First-principles data

| compound | case | functional | remark | energy of the transition state relative to the gas-phase reactant [eV] |
|---|---|---|---|---|
| the reaction CH3CH(CH3)OH* → CH3C(CH3)OH* + H* on Mo(110) precovered with 1.8 CH2CHCHCH2 per nm² | 1.12 nm² cell | rev-vdW-DF2 | this method missed its lab check on clean surfaces' barriers; the layer has a lower arrangement that the search missed; any barrier to entering the layer is left out | 0.14 |